Calculated properties

| crystal | space group | case | functional | remark | result |
|---|---|---|---|---|---|
| La4AsPTe2 | Pmm2 | - | r2SCAN | - | DOS within ~0.2 eV of EF 0.363 states/eV per atom |
| Ta6V2Pd | Immm | +1% strain applied along the [010] axis | PBEsol | - | DOS within ~0.2 eV of EF 0.884 states/eV per atom; E_strain 1.059 meV atom⁻¹; uniaxial tensile stress (negative in compression) 1.938 GPa |
| 1T-VS2 | P-3m1 | -1.5% biaxial strain in the (10-10) plane | r2SCAN | - | DOS within ~0.2 eV of EF 0.708 states/eV per atom; avg. Fermi velocity vF 3.230 10⁵ m/s |
| Ta2MoS5Se | Cm | [100]–[010] shear strain: +4.5% | HSE06+D3(BJ) | - | DOS within ~0.2 eV of EF 0.447 states/eV per atom; E_strain 9.309 meV atom⁻¹; shearing stress (τ) 3.759 GPa |
| ScCuAl4Ge2 | R-3m | - | AM05 | - | DOS within ~0.2 eV of EF 0.199 states/eV per atom |
| BaNiBi2 | Cmcm | - | optPBE-vdW | - | DOS within ~0.2 eV of EF 0.396 states/eV per atom |
| NbPd3Zn2 | P4/mmm | - | r2SCAN | - | DOS within ~0.2 eV of EF 0.376 states/eV per atom |
| ZnBi2 | P-3m1 | - | PBEsol | doubtful | DOS within ~0.2 eV of EF 0.493 states/eV per atom |
| Hf2Sn | I4/mmm | +1.5% equibiaxial strain in (001) | PBEsol | doubtful: the average over energy may be far from the value at the Fermi level itself, and can even change the other way | DOS within ~0.2 eV of EF 0.519 states/eV per atom |
| SrAgGa3 | I4mm | - | PBEsol+SOC | - | DOS within ~0.2 eV of EF 0.341 states/eV per atom |
| Ba2Ag4CuGe3 | P-4m2 | +1.5% equibiaxial strain in (001) | vdW-DF2 | doubtful | DOS within ~0.2 eV of EF 0.510 states/eV per atom |
| Sc3Pt2Ga | Immm | - | vdW-DF | - | DOS within ~0.2 eV of EF 0.551 states/eV per atom |
| Ta3MoN2 | P3m1 | - | PBEsol | - | DOS within ~0.2 eV of EF 0.500 states/eV per atom; GH 115.5 GPa; Young's modulus (Voigt–Reuss–Hill average) 305.3 GPa; elastic stiffness constant C11 440.0 GPa; elastic stiffness constant C12 140.3 GPa; elastic stiffness constant C13 242.5 GPa |
| Ca2ReRh3 | R-3m | - | OFR2 | - | DOS within ~0.2 eV of EF 0.523 states/eV per atom |
| TaRu | P4/mmm | - | LAK | - | DOS within ~0.2 eV of EF 0.860 states/eV per atom; avg. Fermi velocity vF 5.236 10⁵ m/s |
| Sc2TiZnN | P4/mmm | -3% strain applied along the [001] axis | PBEsol | - | DOS within ~0.2 eV of EF 0.590 states/eV per atom; E_strain 13.15 meV atom⁻¹; uniaxial tensile stress (negative in compression) -8.975 GPa |